DFT results

With r2SCAN shifted to the HSE06 gap, we obtain for BaRb2P2O7 in #155 an onset of direct absorption at 1 per μm of 7.41 eV, a theoretical onset above band gap of 1.46 eV, an onset of direct absorption at 10 per μm of 7.88 eV, a direct absorption at 589 nm of 0.00 per μm and an efficiency of an ideal solar cell 0.5 μm thick by direct absorption of 0.0 %.

With r2SCAN shifted to the HSE06 gap, we obtain for Ho4Ba3O9 in #155 (remark: 4f levels left out) an onset of direct absorption at 1 per μm of 4.89 eV, a theoretical onset above band gap of 0.15 eV, an onset of direct absorption at 10 per μm of 5.14 eV, a direct absorption at 589 nm of 0.00 per μm and an efficiency of an ideal solar cell 0.5 μm thick by direct absorption of 0.0 %.

With r2SCAN shifted to the HSE06 gap, we obtain for Na4Be2SnSi6O18·2H2O in #15 an onset of direct absorption at 1 per μm of 6.80 eV, a theoretical onset above band gap of 0.65 eV, an onset of direct absorption at 10 per μm of 7.72 eV, a direct absorption at 589 nm of 0.00 per μm and an efficiency of an ideal solar cell 0.5 μm thick by direct absorption of 0.0 %.

Calculations on PbTlCsF4 in #107 with r2SCAN shifted to the HSE06 gap yield an onset of direct absorption at 1 per μm of 4.05 eV, a theoretical onset above band gap of 0.03 eV, an onset of direct absorption at 10 per μm of 4.82 eV, a direct absorption at 589 nm of 0.00 per μm and an efficiency of an ideal solar cell 0.5 μm thick by direct absorption of 0.0 %.